Computed values

GGA-PBE predicts that HgF2 in I4/mcm has a net spin moment of 0.0 μB/atom.
GGA-PBE predicts that Sc4Mg4B6O5 in R-3m has a net spin moment of 0.0 μB/atom.
r²SCAN gives Bi2Mn3O8F2 in C2/m a net spin moment of 0.0 μB/atom.
r2SCAN+D4 predicts that Au3ScCl6 in C2/m has a net spin moment of 0.0 μB/atom.
r²SCAN predicts that NaPd in P63/mmc has a bulk modulus B0 of 53 GPa.
r²SCAN gives Cu5Ni2O7 in C2/m a largest atomic magnetic moment of 1.58 μ_B, a μ0M of 0.00 T and an energy change from FM to the most stable non-FM ordering of -100 meV per magnetic atom.
derived from G0W0 from HSE06 predicts that magnesium selenide (MgSe) in P42/mnm has a G0W0 correction to the HSE06 band gap of 1.14 eV.
HSEsol predicts that Na2LiGaP2 in P-4m2 has a theoretical Eg of 1.3 eV.
r2SCAN+D4 predicts that Si3(NH3)H3NBr6 in Cm has a heat of formation of -0.6 eV atom⁻¹.
r²SCAN predicts that NaTe3 in P-3c1 (species: O2, start: crystal) has a negative of the reaction energy for O2 uptake of 3.98 eV per molecule and a relative mass taken up as O2 in the first step of 5.9 %.
an optimally tuned hybrid with spin-orbit coupling gives orthorhombic BaBr2 in Pnma a theoretical Eg of 6.7 eV.
GGA-PBE predicts that OsSeS in P213 has a heat of formation of -0.3 eV atom⁻¹.
r2SCAN+rVV10 predicts that CsCdP in P4/nmm has a net spin moment of 0.0 μB/atom.
r²SCAN predicts that Rb3Pt4In3 in Cmmm has a bulk modulus B0 of 52 GPa.
r²SCAN predicts that Mn2Co3Ge in P-3m1 has a net spin moment of 1.5 μB/atom.
r2SCAN+D4 gives Zr3Te4Cl4 in P3m1 a volumetric mass density of 4.48 g/cc and an energy above the convex hull of competing phases of 167 meV atom⁻¹.
r2SCAN+U gives Mn2VO4 in Cm an atomic volume of 11 Å3/atom.
r²SCAN gives NaNi3GaO5 in P2/m a largest atomic magnetic moment of 1.61 μ_B, a μ0M of 0.00 T and an energy change from FM to the most stable non-FM ordering of -107 meV per magnetic atom.
r2SCAN+rVV10 predicts that SmBiPo in P4/nmm has a volumetric mass density of 9.92 g/cc, an energy above the convex hull of competing phases of 333 meV atom⁻¹ and a DOS(EF) of 0.51 per eV per atom.
GGA-PBE gives RbCuMn3S4 in Ima2 an atomic volume of 25 Å3/atom.
GGA-PBE predicts that Nb2CAs MAX phase has a net spin moment of 0.0 μB/atom.
HSE06 predicts that CsMnAuSe2 in Cmme has a theoretical Eg of 2.5 eV.
a test of r2SCAN+rVV10's magnetic order (no splitting calculated) predicts that 2H-barium manganite in P63/mmc has a HSE06-calculated average altermagnetic (AM) splitting of opposite-spin bands of 0.000 eV.
r²SCAN gives Na2TcF6 in P42/mnm a heat of formation of -2.8 eV atom⁻¹.